Computed values

Formula  Space group  System  Functional  Remark  ω_max(Γ) [cm-1]
BeZrSi  P63/mmc, hexagonal  (10-10) plane strained biaxially by -1.5%  CHGNet 0.3.0 (machine-learned potential)  without LO-TO splitting  522
SnGeO2  P4/nmm, tetragonal  (001) plane strained biaxially by +3%  rev-vdW-DF2  without LO-TO splitting  493